Computed values

Q: What does ωB97M-V/C-PCM//B3LYP-D4 give for the aqueous cleavage of the Si-N bond of Si(NHSiH3)2(NH2)-NH2 (a cluster model of silicon nitride) by HF2⁻ with NH4⁺ (3 further explicit waters, etchant at 1 mol/L, its parts already together, an alternative to the lowest path found, associative path) (remark: this method missed its lab check; ωB97M-V's Si-N barriers are far below those from measured etch rates)?
A: The Gibbs free energy barrier at 25 °C (largest rise from the reactants or any preceding minimum) is 46.1 kJ/mol.

Q: What does r²SCAN give for a Ga–Na defect pair (Ga_Mg–Na_Mg) in magnesium oxide (in its lowest form at each charge) (remark: not checked against measurements)?
A: The defect relaxation volume for q = 0 is 3.3 Å³, the min. slope of formation energy vs. (001) biaxial tensile strain across orientational variants of the defect, charge 0 is -50 meV/%, the upper bound over defect orientations of the formation energy change per unit tensile biaxial strain in the (001) plane, defect charge 0 is -41 meV/%, the strain derivative of the defect formation energy for uniaxial stress along [110] (tensile strain positive), charge state 0, minimum over defect orientations is -26 meV/% and the highest slope of formation energy vs. tensile strain among defect orientations, uniaxial stress along [110], charge 0 is -13 meV/%.

Q: What does r2SCAN molecular dynamics give for one impact of a neutral 25 eV Cl atom on rearranged form of bare β-Si3N4(0001) (incident along the normal, on a line that passes 1.78 Å from N 0.8 Å below the top and 0.46 Å from Si 1.9 Å below the top, slab at 0 K, depths below the host's highest atom, negative above it) (remark: one trajectory, not a mean)?
A: The projectile depth position (t = 0.8 fs) is -2.11 Å, the projectile depth position (t = 6.1 fs) is -1.48 Å, the projectile depth position (t = 11.4 fs) is -0.85 Å, the projectile depth position (t = 16.8 fs) is -0.22 Å, the projectile depth position (t = 22.8 fs) is 0.40 Å and the projectile depth position (t = 25 fs) is 0.56 Å.

Q: What does PW6B95-D3(BJ)//ωB97X-D3(BJ) give for the metathesis reaction Hf(CH3)3F + Al(CH3)3 → Hf(CH3)4 + Al(CH3)2F in the gas phase (remark: not checked against measurements)?
A: The heat of reaction ΔH at 298 K is 38.2 kJ/mol.

Q: What does rev-vdW-DF2 give for RuO3(OH)* → RuO3* + OH* on Al/Ru-terminated RuAl(110) (remark: this method missed its lab check; further bonds break past the saddle)?
A: The activation energy from the adsorbed reactant is 0.13 eV.

Task: estimate the r²SCAN result for an O atom (bonded to 2 Ga and 1 Zn; to 1 In, 2 Ga and 1 Zn without the defect; 1.48 Å from the defect) at an O vacancy (charge +2; the missing O was bonded to 1 In, 1 Ga and 2 Zn; nearest metals Zn at 1.5 Å, Ga at 2.3 Å, In at 2.4 Å, Ga at 3.2 Å and Zn at 3.3 Å) in underdense amorphous InGaZnO4 of density 5.53 g/cm³ (remark: not checked against measurements; a learned potential made the glass; without the cell's charged background, about 0.2 eV higher per unit of positive charge; with the core hole its sign may differ).
Answer: O 1s XPS binding energy shift (initial-state approximation) referenced to the mean of all O sites in the defect-free film 0.69 eV and ΔEB(O 1s, initial state) with respect to the same site in the defect-free cell 0.68 eV

Task: estimate the r²SCAN result for interstitial Ni in amorphous Hf2Si2O5N2 (charge 0, mean over cells) (remark: not checked against measurements; a learned potential made the glass).
Answer: migration energy barrier to a distance of 10 Å, referenced to the lowest site 2.04 eV

Q: What does DD-PBE0 on HSE06 geometries give for Ti at an interstitial site (Ti_i) in gallium arsenide (charge +2, spin 1, about C3v symmetry, nucleus: Ti with 4 Ga at 2.66 to 2.71 Å and 6 As at 2.79 to 2.87 Å, part of the defect and with the most spin) (remark: transition-metal guests' couplings missed their lab check; the orbital term is left out, and may be large)?
A: The dipolar hyperfine constant T for ⁴⁷Ti (A∥ = a_iso + 2T) is 3.71 MHz.

Q: What does r2SCAN + one-dimensional multiphonon theory with HSE06 coupling give for Ti-site Re (Re_Ti) in tetragonal strontium titanate in I4/mcm (net spin 2 μB at charge +1 and 3 μB at charge 0) (remark: the carrier changes its orbital on the way; depends on the cell's size; may include a distortion of the host itself; such values missed their lab check badly, and real capture can be far faster)?
A: The electron-capture cross section of the +1 charge state at 300 K, direct multiphonon process is 9.3e-15 cm².

Q: What does r2SCAN with half a core hole give for an O atom (neighbours In at 2.11 Å (which has 5 O), In at 2.13 Å (5 O), In at 2.32 Å (5 O), In at 2.33 Å (6 O)) in a-In-Zn-O (cation ratio In:Zn = 2:1) (defect-free, quenched sample 3, 1 eV broadening, energy scale calibrated to ZnO's measured peak) (remark: not checked against measurements; a learned potential made the glass)?
A: The σ_peak (O K-edge absorption, 1st of 3 peaks) is 1.35 Mb, the peak absorption cross section at the oxygen K edge (2nd peak out of 3) is 0.91 Mb and the O K-edge XANES intensity at the top of peak 3 of 3 (as a cross section) is 0.55 Mb.

Q: What does PBEsol on HSE06 geometries give for Al-site Sr (Sr_Al) in aluminum nitride (charge +1, spin 1, about Cs symmetry, nucleus: Al with 4 N at 1.87 to 1.90 Å, 4.51 Å from the atom with the most spin, mean of 2 alike) (remark: the isotropic part lacks core polarization)?
A: The a_iso(²⁷Al) is 0.18 MHz and the ²⁷Al anisotropic hyperfine constant b (A∥ = a + 2b) is 0.94 MHz.

Q: What does harmonic transition-state theory on rev-vdW-DF2 give for the reaction SiH3CH3* → SiH2CH3* + H* on Si-terminated NiSi2(111) precovered with 1.7 PF3 per nm² (1.15 nm² cell) (remark: this method missed its lab check on clean surfaces' barriers)?
A: The log10 of the forward rate coefficient in s⁻¹ at 200 °C is 3.4, the log10 of the forward rate coefficient in s⁻¹ at 300 °C is 4.8, the log10 of the forward rate coefficient in s⁻¹ at 400 °C is 5.8 and the log10 of the reactive sticking probability at 300 °C, assuming no blocking by the layer is -7.1.

Q: What does HSE06 on r2SCAN geometries give for tungsten-doped α-Ga2O3 (R-3c), 3.12% Ga-site substitution, 1.3×10²¹ cm⁻³ (periodic array of neutral dopants, at the undoped r2SCAN lattice, site symmetry 3, no spin-orbit coupling) (remark: not checked against measurements; other states lie between the host-like edges)?
A: The theoretical shift in bandgap energy from the undoped to the doped crystal (host-like band edges) is 0.121 eV and the theoretical Eg between filled and empty bands (doped supercell, sampled k-points) is 0.872 eV.

Task: estimate the HSE result for a Mg–Cu defect pair (Mg_Hf–Cu_i) in monoclinic hafnium oxide (charge 0, spin 1/2, about C1 symmetry, nucleus: O with 1 Cu at 1.90 Å, 2 Hf at 2.08 to 2.16 Å and 1 Mg at 2.27 Å, 1.9 Å from the atom with the most spin).
Answer: ¹⁷O A-tensor eigenvalue of smallest magnitude -18.8 MHz, ¹⁷O A-tensor eigenvalue of intermediate magnitude -18.9 MHz, ¹⁷O HFC principal value Aii (greatest in magnitude) -67.1 MHz and core-polarization contribution to the ¹⁷O isotropic hyperfine coupling constant 12.7 MHz

Q: What does a collision-limit estimate on PBE0-D3(BJ) with Lindemann falloff give for the gas-phase reaction Al(CH3)Cl2 → Al(CH3)Cl + Cl (remark: not checked against measurements)?
A: The upper bound on the rate constant as log10(k/s⁻¹), 300 °C, 100 Pa N2 is -27.3.

Q: What does DD-PBE0 on HSE06 geometries give for an Au–In defect pair (Au_Si–In_Si) in silicon (charge -1, spin 1/2, about Cs symmetry, nucleus: Si with 4 Si at 2.36 Å, 3.82 Å from the atom with the most spin, mean of 2 alike) (remark: the isotropic part lacks core polarization)?
A: The Fermi-contact hyperfine coupling a for silicon-29 is -21.5 MHz and the axial component b of the ²⁹Si hyperfine tensor (A∥ = a + 2b) is -3.80 MHz.